tetragonal iron hemiboride(101) surface, 6.4 Å thick
functional: PBEsol
surface energy: 3.13 J/m²

NbAsO5 (P4/n), (100) surface, 16.5 Å film
functional: MS0
remark: doubtful: it includes the strain energy of another functional's geometry
surface energy: 1.05 J/m²

V3Cr2 (I4/mmm), (001) surface, 21.8 Å film
functional: r2SCAN
surface energy: 2.76 J/m²

LiBa2AgP2(11-20) surface (P-6m2), 8.9 Å thick
functional: N12
remark: doubtful: it includes the strain energy of another functional's geometry
surface energy: 0.67 J/m²

BaMoO4 (barium molybdate(VI)) (P21/m), (100) surface, 13.8 Å thick
functional: HSE06
surface energy: 0.34 J/m²

MgAg8Sn2(001) surface (C2/m), 12.7 Å thick
functional: HSEsol
remark: doubtful: it includes the strain energy of another functional's geometry
surface energy: 0.92 J/m²

L12 FePd3(311) surface, 4.6 Å thick
functional: HSE06
remark: doubtful: it includes the strain energy of another functional's geometry
surface energy: 1.59 J/m²

Ti5WZn2(100) surface (I4/mmm), 4.5 Å thick
functional: PBEsol
surface energy: 2.06 J/m²

In2Sn7(10-10) surface (P-31m), 19.7 Å thick
functional: BEEF-vdW
remark: doubtful: it includes the strain energy of another functional's geometry
surface energy: 0.41 J/m²

CdHg2SSe2(100) surface (Cmc21), 12.8 Å thick
functional: PET-OMAD-S (machine-learned potential)
surface energy: 0.16 J/m²

Ta3Mo(110) surface (Fm-3m), 6.9 Å thick
functional: PET-OMAD-S (machine-learned potential)
surface energy: 2.68 J/m²

Sr2NiCu(11-20) surface (R3m), 4.2 Å thick
functional: PBEsol
surface energy: 0.74 J/m²

CsPb2Cl5 (Immm), (100) surface, 4.3 Å film
functional: r2SCAN
surface energy: 0.15 J/m²

Ga2Sn2Bi(100) surface (P4/mbm), 12.8 Å thick
functional: PET-OMat-S (machine-learned potential)
surface energy: 0.35 J/m²

CoPtNi2 (I4/mmm), (100) surface, 7.2 Å film
functional: HSE06
remark: doubtful: it includes the strain energy of another functional's geometry
surface energy: 1.62 J/m²

Ag3Te (Pm-3m), (111) surface, 9.8 Å film
functional: r2SCAN
surface energy: 0.42 J/m²